Simulation summary

Crystal, Symmetry, Case, Method, Remark, Hole mass (harmonic mean over directions) [m_e]
ordered Zr0.5Ti0.5O2, Cm, -1.6% [010] uniaxial strain, GGA-PBEsol, doubtful, 4.121
LaAgTi2O6, P4/mmm, -, GGA-PBEsol, doubtful, 1.518